First-principles data

Q: What does r2SCAN meta-GGA give for Be7Co3Si2 (space group No. 139)?
A: The bulk modulus is 179 GPa.

Q: What does r2SCAN meta-GGA give for CMoNTi (space group No. 160)?
A: The bulk modulus is 309 GPa.